Calculated properties

With PBE, we obtain for the (001) surface of Ti3GaAl2 (P2/m) (20.8 Å film) an average distance from each atom to its closest neighbor of 2.787 Å, a slab thickness between the outermost nuclei of 18.75 Å and a shortest nearest-neighbor distance of 2.758 Å.
With PBE, we obtain for the (1 0 0) facet of GeSi5 (Imm2) (7.8 Å film, hydrogen-capped) a calculated bandgap energy of 1.3 eV.